Calculated properties

triclinic Zr₄Ti₃N₇ (P1̄)
functional: AM05
density of states within about 0.4 eV of the Fermi energy: 0.384 states/eV per atom